Computed values

Q: What does r2SCAN meta-GGA give for tungsten triselenide (Pbcm) (remark: doubtful: two programs disagree under PBEsol)?
A: The c is 7.838 Å.